Ca10(O2)(PO4)6 [P-3], (10-12) surface by r2SCAN → specific surface energy 0.91 J/m2
orthorhombic NaPtRhO4 [#62] by r2SCAN → energy above the convex hull of competing phases 11 meV atom⁻¹